MnCr2O4 [Fd-3m] by Boltzmann equation in r2SCAN+U -> share of the lattice thermal conductivity that is tunnelling between modes at 300 K by the Boltzmann equation in r2SCAN+U 1.00 %, mean width of the phonons, as a share of their frequency, at 300 K by the Boltzmann equation in r2SCAN+U 0.50 %
monoclinic manganese(II) metavanadate by Boltzmann equation in r2SCAN+U -> share of the lattice thermal conductivity that is tunnelling between modes at 300 K by the Boltzmann equation in r2SCAN+U 12.30 %, mean width of the phonons, as a share of their frequency, at 300 K by the Boltzmann equation in r2SCAN+U 3.39 %
Ca3Mo2O7 [Cc] by Boltzmann equation in r2SCAN+U -> share of the lattice thermal conductivity that is tunnelling between modes at 300 K by the Boltzmann equation in r2SCAN+U 13.17 %, mean width of the phonons, as a share of their frequency, in r2SCAN+U at 300 K 1.9 %
NiMn2Ti3(PO4)6 [R3] by Boltzmann equation in r2SCAN+U -> share of the lattice thermal conductivity that is tunnelling between modes at 300 K by the Boltzmann equation in r2SCAN+U 30.88 %, mean width of the phonons, as a share of their frequency, at 300 K by the Boltzmann equation in r2SCAN+U 3.09 %
spinel ZnFe2O4 [Fd-3m] by Boltzmann equation in r2SCAN+U -> share of the lattice thermal conductivity that is tunnelling between modes at 300 K by the Boltzmann equation in r2SCAN+U 2.97 %, mean width of the phonons, as a share of their frequency, at 300 K by the Boltzmann equation in r2SCAN+U 1.86 %
Mn3WO6 [R-3] by Boltzmann equation in r2SCAN+U -> share of the lattice thermal conductivity that is tunnelling between modes at 300 K by the Boltzmann equation in r2SCAN+U 32.72 %, mean width of the phonons, as a share of their frequency, at 300 K by the Boltzmann equation in r2SCAN+U 6.02 %
MgCoZr(PO4)3 [R3c] by Boltzmann equation in r2SCAN+U -> share of the lattice thermal conductivity that is tunnelling between modes at 300 K by the Boltzmann equation in r2SCAN+U 49.10 %, mean width of the phonons, as a share of their frequency, at 300 K by the Boltzmann equation in r2SCAN+U 4.55 %
CuNb2O6 [Pbcn] by Boltzmann equation in r2SCAN+U -> share of the lattice thermal conductivity that is tunnelling between modes at 300 K by the Boltzmann equation in r2SCAN+U 14.39 %, mean width of the phonons, as a share of their frequency, in r2SCAN+U at 300 K 2.0 %
Mg2GeO4 (magnesium orthogermanate) [Pnma] by Boltzmann equation in r2SCAN+U -> share of the lattice thermal conductivity that is tunnelling between modes at 300 K by the Boltzmann equation in r2SCAN+U 5.32 %, ratio of the best direction's lattice thermal conductivity to the worst's at 300 K by the Boltzmann equation in r2SCAN+U 1.85, lattice thermal conductivity in its worst direction at 300 K by the Boltzmann equation in r2SCAN+U 5.31 W/(m K), mean width of the phonons, as a share of their frequency, at 300 K by the Boltzmann equation in r2SCAN+U 1.55 %, mean lattice thermal conductivity in r2SCAN+U at 300 K 8.06 W/(m K)
CuTi2O2(PO4)2 [P21/c] by Boltzmann equation in r2SCAN+U -> share of the lattice thermal conductivity that is tunnelling between modes at 300 K by the Boltzmann equation in r2SCAN+U 18.00 %, mean width of the phonons, as a share of their frequency, at 300 K by the Boltzmann equation in r2SCAN+U 2.30 %
NiVO3 [P-1] by Boltzmann equation in r2SCAN+U -> share of the lattice thermal conductivity that is tunnelling between modes at 300 K by the Boltzmann equation in r2SCAN+U 3.26 %, mean width of the phonons, as a share of their frequency, at 300 K by the Boltzmann equation in r2SCAN+U 1.83 %
LuWO4 [P2/c] by Boltzmann equation in r2SCAN+U -> share of the lattice thermal conductivity that is tunnelling between modes at 300 K by the Boltzmann equation in r2SCAN+U 4.52 %, mean width of the phonons, as a share of their frequency, at 300 K by the Boltzmann equation in r2SCAN+U 2.08 %
Mn5OF11 [P1] by Boltzmann equation in r2SCAN+U -> share of the lattice thermal conductivity that is tunnelling between modes at 300 K by the Boltzmann equation in r2SCAN+U 32.73 %, mean width of the phonons, as a share of their frequency, in r2SCAN+U at 300 K 5.0 %
Ca2Cr2O5 [Ima2] by Boltzmann equation in r2SCAN+U -> share of the lattice thermal conductivity that is tunnelling between modes at 300 K by the Boltzmann equation in r2SCAN+U 20.15 %, mean width of the phonons, as a share of their frequency, at 300 K by the Boltzmann equation in r2SCAN+U 3.01 %
NiWO4 [P2/c] by Boltzmann equation in r2SCAN+U -> share of the lattice thermal conductivity that is tunnelling between modes at 300 K by the Boltzmann equation in r2SCAN+U 3.00 %, mean width of the phonons, as a share of their frequency, at 300 K by the Boltzmann equation in r2SCAN+U 1.60 %
In2V2O7 [C2/m] by Boltzmann equation in r2SCAN+U -> share of the lattice thermal conductivity that is tunnelling between modes at 300 K by the Boltzmann equation in r2SCAN+U 11.48 %, mean width of the phonons, as a share of their frequency, at 300 K by the Boltzmann equation in r2SCAN+U 3.71 %
SrMnO2Br [Cmcm] by Boltzmann equation in r2SCAN+U -> share of the lattice thermal conductivity that is tunnelling between modes at 300 K by the Boltzmann equation in r2SCAN+U 4.34 %, mean width of the phonons, as a share of their frequency, at 300 K by the Boltzmann equation in r2SCAN+U 1.98 %
MnHfCl6 [P-31c] by Boltzmann equation in r2SCAN+U+rVV10 -> share of the lattice thermal conductivity that is tunnelling between modes at 300 K by the Boltzmann equation in r2SCAN+U 9.90 %, mean width of the phonons, as a share of their frequency, in r2SCAN+U with dispersion forces at 300 K 3.6 %
Cu6CrO8 [Fm-3m] by Boltzmann equation in r2SCAN+U -> share of the lattice thermal conductivity that is tunnelling between modes at 300 K by the Boltzmann equation in r2SCAN+U 2.60 %, mean width of the phonons, as a share of their frequency, at 300 K by the Boltzmann equation in r2SCAN+U 1.36 %
Ho2NiMnO6 [P2_1/c] by Boltzmann equation in r2SCAN+U -> share of the lattice thermal conductivity that is tunnelling between modes at 300 K by the Boltzmann equation in r2SCAN+U 5.12 %, mean width of the phonons, as a share of their frequency, at 300 K by the Boltzmann equation in r2SCAN+U 1.67 %
double perovskite lanthanum magnesium titanate by Boltzmann equation in r2SCAN+U -> share of the lattice thermal conductivity that is tunnelling between modes at 300 K by the Boltzmann equation in r2SCAN+U 12.05 %, ratio of the best direction's lattice thermal conductivity to the worst's at 300 K by the Boltzmann equation in r2SCAN+U 1.25, lattice thermal conductivity in its worst direction at 300 K by the Boltzmann equation in r2SCAN+U 3.94 W/(m K), mean width of the phonons, as a share of their frequency, at 300 K by the Boltzmann equation in r2SCAN+U 2.90 %, mean lattice thermal conductivity at 300 K by the Boltzmann equation in r2SCAN+U 4.39 W/(m K)
La2Mo3O12 (lanthanum(III) molybdate) [C2/c] by Boltzmann equation in r2SCAN+U -> share of the lattice thermal conductivity that is tunnelling between modes at 300 K by the Boltzmann equation in r2SCAN+U 32.00 %, ratio of the best direction's lattice thermal conductivity to the worst's at 300 K by the Boltzmann equation in r2SCAN+U 1.36, lattice thermal conductivity in its worst direction at 300 K by the Boltzmann equation in r2SCAN+U 1.21 W/(m K), mean width of the phonons, as a share of their frequency, at 300 K by the Boltzmann equation in r2SCAN+U 3.40 %, mean lattice thermal conductivity at 300 K by the Boltzmann equation in r2SCAN+U 1.37 W/(m K)
MnVSbO6 [Pbcn] by Boltzmann equation in r2SCAN+U -> share of the lattice thermal conductivity that is tunnelling between modes at 300 K by the Boltzmann equation in r2SCAN+U 7.00 %, mean width of the phonons, as a share of their frequency, in r2SCAN+U at 300 K 1.3 %
FeF3 [Fd-3m] by Boltzmann equation in r2SCAN+U -> share of the lattice thermal conductivity that is tunnelling between modes at 300 K by the Boltzmann equation in r2SCAN+U 12.21 %, mean width of the phonons, as a share of their frequency, in r2SCAN+U at 300 K 2.7 %